Simulation summary

Calculations on single K atom on freestanding h-BN monolayer with a 21.8° tilt grain boundary of pentagon-heptagon (5-7) pairs containing B-B bonds (where it lands from above) with r²SCAN+rVV10 (remark: this method missed its lab check) yield a vertical displacement from the sheet midplane, upward positive of 2.73 Å. With r²SCAN ΔSCF on r²SCAN+rVV10 geometries, we obtain for an F atom (in FXe; bonded to Xe; accepting an H bond from O) of reacted XeF2 (split into FXe (on O) and F (on Si)) on dried amorphous SiO2, with strained, exposed Si and 1.4 free OH per nm² (coverage 0.69 per nm²) (remark: not checked against measurements; one small patch, and a learned potential made the glass; the surface is metastable, as it has a lower form; other products may be lower) a F 1s core-electron binding energy shift (ΔCEBE) relative to F bound to Xe in an isolated XeF2 molecule of -1.12 eV, a F 1s CLS in the initial-state approximation, relative to F bonded to Xe in isolated XeF2 molecules of -0.05 eV and a core-hole screening part of the F 1s CLS relative to F bonded to Xe in an isolated XeF2 molecule of -1.07 eV.